Relaxed structures from a DFT study of B at the Σ13 (510)[001] symmetric tilt grain boundary in bcc W

They can include metastable forms and reference structures, such as a clean host or a free molecule. Learned potentials proposed many of the starting structures, and made any amorphous part.

A periodic cell (1 B and 126 W atoms), relaxed in r2SCAN with the first 18 atoms held:
127
Lattice="4.7535 8.0794 0 -4.7535 8.0794 0 0 0 26.6364" pbc="T T T"
W -0.792 2.791 0
W -0.792 6.003 0
W 2.376 6.003 0
W -2.376 10.87 0
W 0.792 10.87 0
W 0.792 14.082 0
W -2.376 7.832 1.284
W 0.792 7.831 1.284
W 3.961 7.832 1.284
W -2.376 4.611 1.627
W 0.792 4.61 1.627
W -0.792 12.69 1.627
W -2.376 4.611 25.009
W 0.792 4.61 25.009
W -0.792 12.69 25.009
W -2.376 7.832 25.352
W 0.792 7.831 25.352
W 3.961 7.832 25.352
W 0.791 1.624 2.247
W -0.794 9.703 2.245
W 2.375 9.703 2.245
W -0.793 6.506 2.999
W 2.376 6.507 2.999
W 0.792 14.586 2.999
W -0.793 3.418 3.502
W -2.377 11.498 3.503
W 0.792 11.498 3.504
W -2.378 8.413 4.207
W 0.791 8.412 4.207
W 3.96 8.412 4.207
W -2.377 5.272 4.79
W 0.792 5.272 4.788
W -0.793 13.352 4.789
W 0.79 2.183 5.39
W -0.794 10.263 5.39
W 2.375 10.263 5.39
W -3.963 7.145 6.038
W -0.794 7.144 6.038
W 2.375 7.145 6.037
W -0.794 4.04 6.65
W 2.376 4.039 6.65
W 0.791 12.118 6.65
W -2.378 9.014 7.265
W 0.792 9.013 7.265
W 3.961 9.014 7.265
W -2.378 5.895 7.91
W 0.792 5.893 7.905
W -0.792 13.974 7.91
W 0.79 2.808 8.511
W -0.794 10.886 8.511
W 2.376 10.886 8.511
W -3.963 7.746 9.097
W -0.797 7.748 9.095
W 2.379 7.748 9.094
W -0.8 4.658 9.799
W 2.382 4.657 9.798
W 0.791 12.732 9.802
W -0.787 1.581 10.305
W 0.79 9.648 10.305
W -2.386 9.66 10.306
W 0.792 6.456 11.02
W -2.384 6.458 11.051
W -0.787 14.537 11.05
W 0.792 3.482 11.678
W -0.79 11.54 11.679
W 2.374 11.541 11.68
W -3.967 8.338 12.033
W -0.796 8.321 12.02
W 2.376 8.322 12.019
W -0.793 2.092 13.318
W -0.797 5.355 13.327
W 2.378 5.353 13.317
B 0.793 7.102 13.318
W -2.376 10.17 13.318
W 0.792 10.158 13.318
W 0.79 13.351 13.32
W -3.956 8.34 14.602
W -0.791 8.324 14.616
W 2.381 8.322 14.615
W 0.795 3.481 14.958
W -0.787 11.539 14.957
W 2.377 11.538 14.958
W -2.378 6.459 15.584
W 0.797 6.457 15.616
W -0.781 14.539 15.583
W -0.783 1.58 16.331
W 0.795 9.648 16.331
W -2.382 9.66 16.332
W -0.797 4.658 16.837
W 2.386 4.658 16.837
W 0.794 12.733 16.834
W -3.959 7.746 17.539
W -0.793 7.748 17.542
W 2.383 7.748 17.541
W 0.793 2.808 18.124
W -0.791 10.886 18.125
W 2.379 10.886 18.125
W -2.375 5.894 18.726
W 0.795 5.893 18.73
W -0.789 13.973 18.725
W -2.375 9.013 19.371
W 0.795 9.012 19.371
W 3.964 9.013 19.371
W -0.791 4.039 19.986
W -2.374 12.118 19.986
W 0.794 12.119 19.985
W -3.96 7.145 20.598
W -0.791 7.144 20.599
W 2.378 7.144 20.599
W 0.793 2.184 21.246
W -0.792 10.263 21.246
W 2.377 10.263 21.246
W -2.375 5.272 21.847
W 0.794 5.272 21.848
W -0.79 13.351 21.847
W -2.376 8.412 22.429
W 0.793 8.412 22.429
W 3.962 8.412 22.429
W -0.791 3.418 23.134
W -2.375 11.497 23.134
W 0.793 11.497 23.133
W -0.791 6.507 23.637
W 2.378 6.507 23.637
W 0.794 14.586 23.637
W 0.79 1.623 24.391
W -0.794 9.703 24.392
W 2.375 9.703 24.392

A periodic cell (1 B and 125 W atoms), relaxed in r2SCAN with the first 18 atoms held:
126
Lattice="4.7535 8.0794 0 -4.7535 8.0794 0 0 0 26.6364" pbc="T T T"
W -0.792 2.791 0
W -0.792 6.003 0
W 2.376 6.003 0
W -2.376 10.87 0
W 0.792 10.87 0
W 0.792 14.082 0
W -2.376 7.832 1.284
W 0.792 7.831 1.284
W 3.961 7.832 1.284
W -2.376 4.611 1.627
W 0.792 4.61 1.627
W -0.792 12.69 1.627
W -2.376 4.611 25.009
W 0.792 4.61 25.009
W -0.792 12.69 25.009
W -2.376 7.832 25.352
W 0.792 7.831 25.352
W 3.961 7.832 25.352
W 0.791 1.628 2.265
W -0.793 9.708 2.268
W 2.376 9.708 2.267
W -0.793 6.518 3.014
W 2.376 6.519 3.014
W 0.791 14.601 3.021
W -0.794 3.433 3.529
W -2.377 11.512 3.528
W 0.791 11.513 3.523
W -2.379 8.429 4.234
W 0.791 8.427 4.231
W 3.961 8.429 4.233
W -2.378 5.295 4.818
W 0.792 5.294 4.817
W -0.792 13.375 4.819
W 0.791 2.207 5.424
W -0.795 10.286 5.423
W 2.376 10.285 5.424
W -3.963 7.177 6.101
W -0.795 7.169 6.073
W 2.376 7.168 6.073
W -0.795 4.071 6.691
W 2.376 4.071 6.691
W 0.79 12.152 6.685
W -2.382 9.045 7.307
W 0.791 9.036 7.296
W 3.963 9.045 7.308
W -2.386 5.938 7.967
W 0.791 5.927 7.958
W -0.785 14.017 7.968
W 0.79 2.841 8.547
W -0.788 10.933 8.541
W 2.369 10.933 8.541
W -0.808 7.777 9.143
W 2.388 7.777 9.144
W -3.963 7.796 9.257
W -0.817 4.71 9.854
W 2.397 4.711 9.854
W 0.79 12.803 9.875
W -2.384 9.69 10.348
W 0.79 9.695 10.305
W -0.79 1.609 10.35
W 0.788 6.459 11.088
W -2.443 6.538 11.19
W -0.73 14.618 11.195
W 0.792 3.479 11.679
W -0.789 11.557 11.703
W 2.371 11.556 11.703
B -3.96 8.928 11.894
W -0.736 8.334 12.027
W 2.306 8.333 12.029
W -0.768 2.021 13.257
W -0.796 5.259 13.321
W 2.377 5.26 13.318
W -2.4 10.104 13.259
W 0.792 10.13 13.321
W 0.791 13.25 13.32
W -3.958 8.167 14.249
W -0.796 8.288 14.574
W 2.391 8.288 14.574
W 0.794 3.401 14.903
W -0.795 11.494 14.935
W 2.386 11.493 14.936
W -2.385 6.412 15.505
W 0.797 6.412 15.532
W -0.774 14.491 15.504
W -0.761 1.502 16.244
W -2.403 9.581 16.243
W 0.795 9.602 16.297
W -0.788 4.612 16.79
W 2.376 4.611 16.791
W 0.794 12.693 16.789
W -3.959 7.698 17.424
W -0.794 7.703 17.491
W 2.384 7.703 17.491
W 0.794 2.756 18.066
W -0.796 10.841 18.08
W 2.384 10.842 18.08
W -2.374 5.856 18.68
W 0.795 5.859 18.684
W -0.788 13.936 18.68
W -2.378 8.977 19.32
W 0.795 8.977 19.334
W 3.967 8.976 19.321
W -0.79 4.007 19.944
W -2.376 12.087 19.945
W 0.794 12.085 19.947
W -3.96 7.117 20.548
W -0.791 7.116 20.564
W 2.379 7.117 20.564
W 0.793 2.158 21.211
W -0.793 10.238 21.213
W 2.379 10.238 21.213
W -2.375 5.252 21.82
W 0.794 5.252 21.821
W -0.79 13.331 21.821
W -2.377 8.393 22.402
W 0.793 8.393 22.405
W 3.963 8.393 22.402
W -0.791 3.407 23.11
W -2.376 11.487 23.111
W 0.793 11.487 23.112
W -0.792 6.496 23.623
W 2.378 6.496 23.623
W 0.793 14.578 23.619
W 0.791 1.616 24.37
W -0.794 9.696 24.369
W 2.376 9.696 24.369

A periodic cell (126 W atoms), relaxed in r2SCAN with the first 18 atoms held:
126
Lattice="4.7535 8.0794 0 -4.7535 8.0794 0 0 0 26.6364" pbc="T T T"
W -0.792 2.791 0
W -0.792 6.003 0
W 2.376 6.003 0
W -2.376 10.87 0
W 0.792 10.87 0
W 0.792 14.082 0
W -2.376 7.832 1.284
W 0.792 7.831 1.284
W 3.961 7.832 1.284
W -2.376 4.611 1.627
W 0.792 4.61 1.627
W -0.792 12.69 1.627
W -2.376 4.611 25.009
W 0.792 4.61 25.009
W -0.792 12.69 25.009
W -2.376 7.832 25.352
W 0.792 7.831 25.352
W 3.961 7.832 25.352
W 0.791 1.624 2.251
W -0.794 9.703 2.251
W 2.375 9.703 2.251
W -0.793 6.507 3.002
W 2.376 6.507 3.002
W 0.792 14.586 3.001
W -0.793 3.419 3.507
W -2.378 11.499 3.507
W 0.791 11.499 3.507
W -2.378 8.413 4.212
W 0.791 8.413 4.212
W 3.96 8.413 4.212
W -2.377 5.273 4.795
W 0.792 5.273 4.795
W -0.793 13.352 4.795
W 0.79 2.184 5.397
W -0.794 10.264 5.397
W 2.375 10.264 5.397
W -3.963 7.145 6.044
W -0.794 7.145 6.044
W 2.375 7.145 6.044
W -0.794 4.04 6.658
W 2.375 4.04 6.658
W 0.791 12.119 6.658
W -2.378 9.014 7.273
W 0.791 9.014 7.273
W 3.96 9.014 7.273
W -2.378 5.896 7.919
W 0.791 5.896 7.919
W -0.793 13.975 7.919
W 0.79 2.807 8.522
W -0.794 10.886 8.522
W 2.375 10.886 8.522
W -3.963 7.746 9.105
W -0.794 7.747 9.105
W 2.375 7.747 9.105
W -0.794 4.661 9.809
W 2.376 4.661 9.808
W 0.791 12.74 9.809
W -0.794 1.573 10.316
W -2.379 9.653 10.316
W 0.79 9.653 10.316
W -2.379 6.456 11.066
W 0.79 6.456 11.066
W -0.794 14.535 11.066
W 0.792 3.471 11.69
W -0.793 11.55 11.691
W 2.376 11.55 11.691
W -3.967 8.326 12.034
W -0.797 8.326 12.034
W 2.371 8.326 12.034
W -0.792 2.078 13.318
W -0.794 5.291 13.322
W 2.375 5.29 13.322
W -2.376 10.157 13.317
W 0.793 10.158 13.317
W 0.791 13.372 13.322
W -3.955 8.328 14.601
W -0.786 8.328 14.601
W 2.382 8.328 14.601
W 0.796 3.469 14.946
W -0.788 11.548 14.946
W 2.381 11.548 14.946
W -2.37 6.457 15.568
W 0.799 6.457 15.568
W -0.785 14.537 15.568
W -0.788 1.573 16.32
W -2.373 9.652 16.32
W 0.796 9.652 16.32
W -0.789 4.661 16.826
W 2.38 4.661 16.826
W 0.795 12.74 16.826
W -3.958 7.746 17.531
W -0.789 7.746 17.531
W 2.38 7.746 17.531
W 0.795 2.807 18.113
W -0.79 10.886 18.113
W 2.379 10.886 18.113
W -2.373 5.895 18.716
W 0.796 5.895 18.716
W -0.788 13.975 18.716
W -2.374 9.014 19.363
W 0.795 9.014 19.363
W 3.964 9.014 19.363
W -0.79 4.04 19.978
W -2.374 12.119 19.978
W 0.795 12.119 19.977
W -3.959 7.145 20.591
W -0.79 7.145 20.591
W 2.379 7.145 20.591
W 0.793 2.185 21.239
W -0.791 10.264 21.238
W 2.378 10.264 21.239
W -2.374 5.273 21.842
W 0.795 5.273 21.842
W -0.79 13.352 21.842
W -2.375 8.413 22.423
W 0.794 8.413 22.423
W 3.963 8.413 22.424
W -0.791 3.419 23.129
W -2.375 11.498 23.129
W 0.794 11.498 23.129
W -0.791 6.508 23.634
W 2.378 6.508 23.634
W 0.794 14.587 23.634
W 0.791 1.623 24.386
W -0.794 9.702 24.386
W 2.375 9.702 24.386

A slab (126 W atoms), relaxed in r2SCAN with the first 18 atoms held:
126
Lattice="4.7535 8.0794 0 -4.7535 8.0794 0 0 0 38.36" pbc="T T F"
W -2.378 4.613 16.933
W 0.791 4.612 16.933
W -0.793 12.692 16.933
W -2.378 7.829 17.267
W 0.791 7.829 17.267
W 3.96 7.829 17.267
W -0.793 2.789 18.548
W -2.378 10.869 18.548
W 0.791 10.868 18.548
W -0.793 6.005 18.559
W 2.376 6.005 18.559
W 0.791 14.084 18.559
W -2.378 7.836 19.839
W 0.791 7.837 19.839
W 3.96 7.836 19.839
W -2.378 4.613 20.189
W 0.791 4.613 20.189
W -0.793 12.692 20.189
W -0.8 8.294 6.497
W 2.387 8.292 6.497
W -3.969 8.419 6.507
W 0.814 3.194 7.038
W -0.939 11.596 7.095
W 2.501 11.588 7.099
W -2.367 6.549 7.544
W 0.791 6.577 7.521
W -0.805 14.624 7.545
W 0.792 9.656 8.106
W -0.818 1.554 8.168
W -2.349 9.628 8.172
W 0.792 12.727 8.749
W -0.784 4.663 8.777
W 2.363 4.665 8.784
W -3.963 7.743 9.42
W -0.777 7.746 9.426
W 2.362 7.747 9.424
W 0.792 2.781 10.066
W -0.789 10.873 10.066
W 2.372 10.873 10.068
W -2.377 5.888 10.654
W 0.79 5.894 10.669
W -0.793 13.968 10.656
W -2.374 9.005 11.262
W 0.792 9.016 11.257
W 3.957 9.006 11.261
W -0.795 4.03 11.902
W -2.376 12.11 11.903
W 0.792 12.115 11.9
W -3.962 7.146 12.509
W -0.792 7.145 12.509
W 2.375 7.145 12.508
W 0.791 2.179 13.167
W -0.793 10.259 13.168
W 2.376 10.259 13.169
W -2.377 5.271 13.762
W 0.791 5.27 13.768
W -0.794 13.351 13.763
W -2.378 8.412 14.336
W 0.791 8.412 14.334
W 3.961 8.412 14.336
W -0.793 3.418 15.049
W -2.378 11.498 15.049
W 0.791 11.499 15.049
W -0.793 6.504 15.552
W 2.375 6.504 15.552
W 0.791 14.583 15.552
W 0.791 1.623 16.307
W -0.793 9.703 16.308
W 2.375 9.703 16.309
W 0.791 1.624 20.81
W -0.793 9.704 20.812
W 2.376 9.704 20.81
W -0.793 6.515 21.559
W 2.375 6.515 21.561
W 0.792 14.595 21.561
W -0.793 3.424 22.067
W -2.378 11.504 22.066
W 0.791 11.505 22.066
W -2.378 8.418 22.772
W 0.791 8.418 22.773
W 3.96 8.417 22.772
W -2.378 5.278 23.351
W 0.791 5.278 23.351
W -0.793 13.358 23.351
W 0.79 2.188 23.958
W -0.793 10.267 23.962
W 2.377 10.267 23.959
W -3.962 7.155 24.612
W -0.793 7.153 24.605
W 2.375 7.155 24.611
W -0.793 4.039 25.207
W 2.375 4.04 25.206
W 0.792 12.119 25.204
W -2.377 9.019 25.841
W 0.79 9.02 25.842
W 3.96 9.02 25.841
W -2.38 5.905 26.46
W 0.793 5.904 26.459
W -0.793 13.989 26.463
W 0.795 2.793 27.083
W -0.792 10.887 27.089
W 2.372 10.874 27.084
W -3.963 7.763 27.707
W -0.795 7.773 27.688
W 2.376 7.765 27.704
W -0.793 4.653 28.299
W 2.382 4.668 28.301
W 0.786 12.747 28.297
W -0.795 1.537 28.941
W -2.359 9.618 28.931
W 0.776 9.62 28.934
W -2.368 6.538 29.58
W 0.774 6.542 29.567
W -0.792 14.598 29.617
W 0.825 3.413 30.172
W -0.79 11.523 30.248
W 2.348 11.504 30.18
W -3.949 8.421 30.811
W 2.361 8.411 30.81
W -0.794 8.451 30.84
W -0.749 5.034 31.34
W 2.19 5.405 31.274
W 0.935 13.472 31.264
W -0.806 2.246 31.855
W -2.384 10.17 31.86
W 0.808 10.164 31.86

A slab (1 B and 126 W atoms), relaxed in r2SCAN with the first 18 atoms held:
127
Lattice="4.7535 8.0794 0 -4.7535 8.0794 0 0 0 38.36" pbc="T T F"
W -2.377 4.613 16.933
W 0.791 4.613 16.933
W -0.793 12.692 16.933
W -2.377 7.829 17.267
W 0.791 7.829 17.267
W 3.96 7.829 17.267
W -0.793 2.79 18.548
W -2.377 10.868 18.548
W 0.791 10.869 18.548
W -0.793 6.005 18.559
W 2.375 6.005 18.559
W 0.791 14.084 18.559
W -2.377 7.837 19.839
W 0.791 7.836 19.839
W 3.96 7.837 19.839
W -2.377 4.613 20.189
W 0.791 4.613 20.189
W -0.793 12.692 20.189
W -0.8 8.294 6.497
W 2.388 8.292 6.498
W -3.969 8.419 6.508
W 0.815 3.194 7.038
W -0.94 11.595 7.095
W 2.5 11.588 7.1
W -2.367 6.55 7.545
W 0.791 6.578 7.522
W -0.805 14.624 7.546
W 0.792 9.656 8.107
W -0.818 1.554 8.168
W -2.349 9.628 8.173
W 0.792 12.726 8.75
W -0.784 4.662 8.777
W 2.363 4.665 8.784
W -3.963 7.743 9.421
W -0.777 7.746 9.426
W 2.362 7.747 9.425
W 0.792 2.781 10.067
W -0.789 10.873 10.066
W 2.372 10.873 10.068
W -2.377 5.888 10.655
W 0.79 5.894 10.669
W -0.793 13.968 10.656
W -2.374 9.005 11.263
W 0.792 9.016 11.258
W 3.957 9.006 11.262
W -0.795 4.031 11.903
W -2.376 12.11 11.903
W 0.792 12.115 11.9
W -3.962 7.146 12.509
W -0.792 7.145 12.51
W 2.375 7.145 12.509
W 0.791 2.179 13.168
W -0.793 10.259 13.169
W 2.376 10.259 13.17
W -2.377 5.271 13.762
W 0.791 5.27 13.769
W -0.794 13.351 13.763
W -2.378 8.412 14.337
W 0.791 8.412 14.335
W 3.961 8.412 14.337
W -0.793 3.418 15.05
W -2.378 11.498 15.05
W 0.791 11.499 15.05
W -0.793 6.504 15.553
W 2.376 6.504 15.552
W 0.791 14.583 15.552
W 0.791 1.623 16.308
W -0.793 9.703 16.309
W 2.375 9.703 16.31
W 0.791 1.625 20.813
W -0.793 9.704 20.81
W 2.375 9.704 20.809
W -0.794 6.516 21.56
W 2.376 6.516 21.56
W 0.791 14.595 21.561
W -0.794 3.425 22.066
W -2.377 11.504 22.066
W 0.791 11.504 22.066
W -2.377 8.417 22.771
W 0.791 8.418 22.774
W 3.96 8.416 22.771
W 0.791 5.278 23.348
W -2.377 5.279 23.352
W -0.793 13.358 23.352
W 0.791 2.188 23.962
W -0.793 10.266 23.958
W 2.375 10.266 23.958
W -3.962 7.154 24.612
W -0.793 7.155 24.611
W 2.376 7.155 24.611
W -0.794 4.039 25.205
W -2.376 12.118 25.205
W 0.791 12.117 25.203
W -2.38 9.02 25.838
W 0.791 9.022 25.84
W 3.963 9.02 25.838
W 0.791 5.905 26.448
W -2.38 5.909 26.464
W -0.791 13.989 26.464
W 0.791 2.797 27.09
W -0.793 10.88 27.086
W 2.376 10.88 27.086
W -3.962 7.764 27.71
W -0.811 7.777 27.705
W 2.394 7.776 27.705
W -0.802 4.653 28.296
W 2.385 4.653 28.296
W 0.791 12.734 28.294
W -0.788 1.545 28.929
W -2.383 9.624 28.929
W 0.791 9.62 28.93
W 0.791 6.519 29.473
W -2.386 6.523 29.615
W -0.785 14.603 29.615
W 0.791 3.446 30.224
W -0.8 11.507 30.215
W 2.383 11.507 30.215
W -0.774 8.386 30.849
W 2.357 8.386 30.848
W -3.962 8.486 30.825
W -0.691 5.403 31.314
W 2.273 5.403 31.314
W 0.791 13.279 31.267
B 0.791 6.977 31.775
W 0.791 10.21 31.842
W -0.808 2.162 31.867
W -2.363 10.241 31.867

A slab (1 B and 126 W atoms), relaxed in r2SCAN with the first 18 atoms held:
127
Lattice="4.7535 8.0794 0 -4.7535 8.0794 0 0 0 38.36" pbc="T T F"
W -2.377 4.613 16.933
W 0.791 4.613 16.933
W -0.793 12.692 16.933
W -2.377 7.829 17.267
W 0.791 7.829 17.267
W 3.96 7.829 17.267
W -0.793 2.79 18.548
W -2.377 10.868 18.548
W 0.791 10.869 18.548
W -0.793 6.005 18.559
W 2.375 6.005 18.559
W 0.791 14.084 18.559
W -2.377 7.837 19.839
W 0.791 7.836 19.839
W 3.96 7.837 19.839
W -2.377 4.613 20.189
W 0.791 4.613 20.189
W -0.793 12.692 20.189
W -0.8 8.294 6.497
W 2.388 8.292 6.497
W -3.969 8.42 6.508
W 0.815 3.194 7.038
W -0.941 11.596 7.095
W 2.501 11.588 7.099
W -2.366 6.549 7.545
W 0.791 6.577 7.521
W -0.805 14.623 7.546
W 0.792 9.656 8.106
W -0.818 1.554 8.168
W -2.349 9.628 8.173
W 0.792 12.726 8.749
W -0.784 4.662 8.777
W 2.363 4.665 8.784
W -3.963 7.743 9.42
W -0.777 7.746 9.426
W 2.361 7.747 9.424
W 0.791 2.781 10.066
W -0.789 10.873 10.066
W 2.372 10.873 10.068
W -2.377 5.888 10.654
W 0.79 5.894 10.669
W -0.793 13.968 10.656
W -2.374 9.005 11.262
W 0.792 9.016 11.257
W 3.957 9.006 11.262
W -0.795 4.03 11.902
W -2.376 12.11 11.903
W 0.792 12.114 11.9
W -3.962 7.146 12.509
W -0.792 7.145 12.509
W 2.375 7.145 12.508
W 0.791 2.179 13.167
W -0.793 10.259 13.168
W 2.376 10.259 13.169
W -2.377 5.271 13.762
W 0.791 5.269 13.768
W -0.794 13.351 13.763
W -2.378 8.412 14.337
W 0.791 8.412 14.334
W 3.961 8.412 14.336
W -0.793 3.418 15.049
W -2.378 11.498 15.05
W 0.791 11.498 15.05
W -0.793 6.504 15.552
W 2.375 6.504 15.552
W 0.791 14.583 15.552
W 0.791 1.623 16.308
W -0.793 9.703 16.308
W 2.375 9.703 16.309
W 0.791 1.624 20.808
W -0.793 9.704 20.812
W 2.376 9.704 20.812
W -0.793 6.515 21.559
W 2.375 6.515 21.559
W 0.791 14.595 21.562
W -0.794 3.425 22.066
W -2.377 11.504 22.066
W 0.791 11.504 22.066
W -2.377 8.417 22.772
W 0.791 8.417 22.773
W 3.96 8.417 22.772
W -2.378 5.279 23.35
W -0.793 13.358 23.35
W 0.791 5.278 23.353
W 0.791 2.187 23.953
W -0.794 10.267 23.961
W 2.377 10.267 23.961
W -3.962 7.157 24.614
W -0.792 7.154 24.607
W 2.375 7.154 24.607
W -0.794 4.038 25.203
W 2.377 4.039 25.203
W 0.791 12.117 25.205
W -2.373 9.02 25.842
W 0.791 9.017 25.846
W 3.956 9.02 25.842
W -2.38 5.909 26.46
W 0.791 5.905 26.465
W -0.791 13.988 26.46
W 0.791 2.79 27.064
W -0.787 10.879 27.089
W 2.37 10.879 27.089
W -3.962 7.764 27.704
W -0.788 7.765 27.704
W 2.371 7.765 27.704
W -0.808 4.665 28.285
W 2.39 4.665 28.285
W 0.791 12.752 28.301
W -0.821 1.535 28.937
W -2.349 9.615 28.937
W 0.791 9.618 28.945
W -2.375 6.532 29.593
W 0.791 6.528 29.616
W -0.795 14.611 29.593
W 0.791 3.405 30.07
W -0.779 11.516 30.231
W 2.362 11.516 30.231
W -0.797 8.423 30.826
W 2.38 8.423 30.826
W -3.962 8.454 30.801
W -0.715 5.157 31.328
W 2.298 5.156 31.328
W 0.791 13.54 31.261
W -0.741 2.23 31.904
W 0.791 10.137 31.877
W -2.429 10.309 31.904
B 0.791 3.837 32.333

A slab (1 B and 125 W atoms), relaxed in r2SCAN with the first 18 atoms held:
126
Lattice="4.7535 8.0794 0 -4.7535 8.0794 0 0 0 38.36" pbc="T T F"
W -2.377 4.613 16.933
W 0.791 4.613 16.933
W -0.793 12.692 16.933
W -2.377 7.829 17.267
W 0.791 7.829 17.267
W 3.96 7.829 17.267
W -0.793 2.79 18.548
W -2.377 10.868 18.548
W 0.791 10.869 18.548
W -0.793 6.005 18.559
W 2.375 6.005 18.559
W 0.791 14.084 18.559
W -2.377 7.837 19.839
W 0.791 7.836 19.839
W 3.96 7.837 19.839
W -2.377 4.613 20.189
W 0.791 4.613 20.189
W -0.793 12.692 20.189
W -0.799 8.295 6.497
W 2.389 8.292 6.497
W -3.971 8.419 6.508
W 0.822 3.196 7.039
W -0.942 11.597 7.095
W 2.495 11.585 7.1
W -2.367 6.55 7.544
W 0.791 6.577 7.522
W -0.804 14.623 7.546
W 0.793 9.657 8.107
W -0.818 1.556 8.167
W -2.349 9.627 8.173
W 0.792 12.727 8.749
W -0.785 4.662 8.776
W 2.363 4.665 8.785
W -3.963 7.743 9.421
W -0.777 7.746 9.426
W 2.362 7.748 9.424
W 0.792 2.781 10.066
W -0.789 10.873 10.066
W 2.372 10.873 10.068
W -2.377 5.887 10.654
W 0.79 5.894 10.669
W -0.793 13.968 10.656
W -2.374 9.005 11.262
W 0.792 9.016 11.257
W 3.957 9.006 11.262
W -0.795 4.031 11.902
W -2.376 12.11 11.903
W 0.792 12.115 11.9
W -3.962 7.146 12.509
W -0.792 7.145 12.509
W 2.375 7.145 12.508
W 0.791 2.179 13.167
W -0.793 10.259 13.168
W 2.376 10.259 13.169
W -2.377 5.271 13.762
W 0.791 5.269 13.768
W -0.794 13.351 13.763
W -2.378 8.412 14.337
W 0.791 8.412 14.335
W 3.961 8.412 14.336
W -0.793 3.418 15.049
W -2.378 11.498 15.049
W 0.791 11.498 15.05
W -0.793 6.504 15.552
W 2.376 6.504 15.552
W 0.791 14.583 15.552
W 0.792 1.623 16.308
W -0.793 9.703 16.309
W 2.375 9.703 16.309
W 0.791 1.625 20.81
W -0.793 9.704 20.81
W 2.376 9.704 20.811
W -0.793 6.515 21.56
W 2.376 6.515 21.558
W 0.791 14.595 21.56
W -0.793 3.424 22.065
W -2.378 11.504 22.067
W 0.791 11.504 22.065
W -2.378 8.416 22.77
W 0.791 8.418 22.773
W 3.961 8.418 22.773
W -2.378 5.279 23.352
W 0.791 5.279 23.351
W -0.793 13.359 23.351
W 0.791 2.188 23.96
W -0.793 10.268 23.959
W 2.376 10.268 23.96
W -3.962 7.153 24.609
W -0.793 7.153 24.61
W 2.376 7.157 24.608
W -0.794 4.039 25.202
W 2.376 4.044 25.205
W 0.792 12.118 25.203
W -2.378 9.014 25.835
W 0.79 9.021 25.84
W 3.961 9.021 25.84
W -2.377 5.905 26.467
W 0.79 5.909 26.465
W -0.792 13.988 26.465
W 0.789 2.806 27.08
W -0.79 10.885 27.08
W 2.376 10.882 27.093
W -3.954 7.759 27.701
W -0.8 7.759 27.702
W 2.376 7.769 27.695
W -0.791 4.664 28.29
W 2.376 4.661 28.31
W 0.79 12.743 28.291
W -0.781 1.544 28.933
W -2.378 9.613 28.866
W 0.78 9.623 28.933
W 0.777 6.535 29.579
W -0.778 14.615 29.577
W -2.377 6.508 29.655
W 0.839 3.416 30.225
W -0.843 11.493 30.224
W 2.377 11.523 30.198
W 2.376 8.393 30.783
W -3.932 8.47 30.796
W -0.823 8.47 30.796
B -2.379 10.024 31.178
W -0.694 5.186 31.283
W 2.383 5.531 31.274
W 0.684 13.257 31.286
W -0.887 2.153 31.834
W 0.886 10.237 31.834

A slab (125 W atoms), relaxed in r2SCAN with the first 18 atoms held:
125
Lattice="4.7535 8.0794 0 -4.7535 8.0794 0 0 0 38.36" pbc="T T F"
W -2.378 4.613 16.933
W 0.791 4.612 16.933
W -0.793 12.692 16.933
W -2.378 7.829 17.267
W 0.791 7.829 17.267
W 3.96 7.829 17.267
W -0.793 2.789 18.548
W -2.378 10.869 18.548
W 0.791 10.868 18.548
W -0.793 6.005 18.559
W 2.376 6.005 18.559
W 0.791 14.084 18.559
W -2.378 7.836 19.839
W 0.791 7.837 19.839
W 3.96 7.836 19.839
W -2.378 4.613 20.189
W 0.791 4.613 20.189
W -0.793 12.692 20.189
W -0.801 8.295 6.496
W 2.387 8.292 6.497
W -3.967 8.421 6.507
W 0.81 3.194 7.037
W -0.938 11.596 7.095
W 2.503 11.589 7.098
W -2.367 6.549 7.544
W 0.791 6.577 7.521
W -0.805 14.624 7.545
W 0.792 9.657 8.106
W -0.819 1.554 8.168
W -2.349 9.629 8.172
W 0.792 12.727 8.748
W -0.784 4.663 8.777
W 2.363 4.665 8.783
W -3.963 7.744 9.42
W -0.777 7.746 9.425
W 2.361 7.748 9.424
W 0.791 2.782 10.066
W -0.789 10.873 10.066
W 2.371 10.873 10.067
W -2.377 5.888 10.654
W 0.79 5.895 10.668
W -0.794 13.968 10.655
W -2.374 9.005 11.262
W 0.792 9.016 11.257
W 3.957 9.006 11.261
W -0.795 4.031 11.902
W -2.376 12.11 11.902
W 0.792 12.115 11.9
W -3.962 7.146 12.509
W -0.792 7.145 12.509
W 2.375 7.145 12.508
W 0.791 2.179 13.167
W -0.793 10.26 13.168
W 2.376 10.259 13.168
W -2.377 5.271 13.762
W 0.791 5.27 13.768
W -0.794 13.351 13.762
W -2.379 8.412 14.336
W 0.791 8.412 14.334
W 3.961 8.412 14.336
W -0.793 3.418 15.049
W -2.378 11.498 15.049
W 0.791 11.499 15.049
W -0.793 6.504 15.552
W 2.375 6.504 15.551
W 0.791 14.583 15.552
W 0.791 1.623 16.308
W -0.793 9.703 16.309
W 2.375 9.704 16.309
W 0.792 1.625 20.811
W -0.793 9.705 20.812
W 2.376 9.705 20.81
W -0.793 6.516 21.56
W 2.376 6.516 21.559
W 0.792 14.595 21.561
W -0.793 3.426 22.068
W -2.378 11.503 22.062
W 0.791 11.505 22.068
W -2.378 8.418 22.776
W 0.791 8.419 22.771
W 3.96 8.419 22.771
W -2.378 5.278 23.351
W 0.791 5.279 23.354
W -0.793 13.359 23.354
W 0.791 2.188 23.961
W -0.793 10.268 23.962
W 2.376 10.269 23.956
W -3.961 7.153 24.607
W -0.794 7.153 24.605
W 2.376 7.158 24.61
W -0.793 4.041 25.206
W 2.376 4.042 25.197
W 0.791 12.121 25.206
W 0.79 9.02 25.838
W 3.961 9.019 25.837
W -2.377 9.023 25.852
W -2.378 5.913 26.462
W 0.793 5.905 26.468
W -0.795 13.985 26.468
W 0.801 2.796 27.084
W -0.803 10.878 27.085
W 2.376 10.882 27.077
W -3.957 7.764 27.691
W -0.799 7.766 27.687
W 2.375 7.76 27.697
W 2.376 4.649 28.292
W -0.786 4.667 28.293
W 0.785 12.751 28.294
W -0.786 1.541 28.916
W 0.781 9.622 28.916
W -2.374 9.643 28.988
W 0.792 6.531 29.6
W -2.373 6.552 29.613
W -0.797 14.609 29.602
W 0.798 3.441 30.213
W -0.796 11.533 30.224
W 2.369 11.493 30.177
W -4.062 8.429 30.732
W -0.697 8.448 30.73
W 2.372 8.436 30.785
W -0.839 5.181 31.273
W 2.352 5.317 31.254
W 0.884 13.345 31.263
W -0.834 2.159 31.827
W 0.825 10.226 31.83
